Task: estimate the r2SCAN+D3(BJ) result for MgCa3O4 in Cmmm, #65 (+1.6% axial strain along [001] at fixed cross-section).
Answer: lowest optical phonon at the zone centre (negative if imaginary) 118.7 cm⁻¹, mean electronic relative permittivity 3.478 and long-wavelength refractive index (mean over directions) 1.865

Task: estimate the AM05 result for CaNaRb2F6 in Fm-3m, #225.
Answer: volume 18.0 Å³ per atom

Task: estimate the DFT-LDA result for AlTa4Ge in I422, #97.
Answer: density of states within about 0.2 eV of the Fermi level 0.619 states/eV per atom

Task: estimate the DFT-LDA result for MoHfTaS6 in P3m1, #156.
Answer: calculated band gap 0.00 eV